Crystal; Space group; Case; Theory; Remark; Result
Co4Ir2MoTi; Amm2; -; GGA-PBEsol; -; bulk modulus K 291 GPa
langasite-type Ca3Al3Si2NbO14; -; -; GGA-PBEsol; -; calculated bandgap energy 3.96 eV
NaCs2NF6; Fm-3m; -; CHGNet 0.3.0 (machine-learned potential); -; cell volume per atom 15.6 A^3/atom
LaRbS2; R-3m; -; HSE06 hybrid DFT; -; "calculated minimum direct band gap 3.803 eV; Voigt–Reuss–Hill shear modulus 23.40 GPa; aggregate Young's modulus Y (VRH) 58.68 GPa; elastic constant C11 81.50 GPa; elastic constant C12 25.48 GPa; elastic constant C13 21.08 GPa"
CdAg2SiS2Se2; C2; -; HSE06 hybrid DFT; -; calculated bandgap energy 1.76 eV
CoCr; Pnma; pressure: 5 GPa; r2SCAN meta-GGA; -; "longest Cr bond length in the first coordination shell 2.506 angstrom; volumetric strain -1.677 %"
PtTiSi; P6_3mc; -; rev-vdW-DF2; doubtful: it includes the strain energy of another functional's geometry; E − E(Pnma) 77.33 meV per atom
C20H16Cl4Cu4P4; P-1; -; DD-RSH-CAM; -; calculated minimum direct band gap 3.526 eV
TiNb2Ba3O9; P-3m1; -; HSE06 hybrid DFT; -; density of states within about 0.4 eV of the Fermi energy 0.188 states/eV per atom
In7Te; Fm-3m; uniaxial [111] strain of -1.6%; r2SCAN meta-GGA; doubtful: the k-mesh, or the interpolation on it, may be too coarse; cell volume per atom 27.6 A^3/atom
PtAgRbF6; P312; -; GGA-PBEsol; doubtful; electron effective mass m* 5.01 m0
Au3Cu2La2; C2/m; -; r2SCAN meta-GGA; -; density of states within about 0.2 eV of the Fermi energy 0.564 states/eV per atom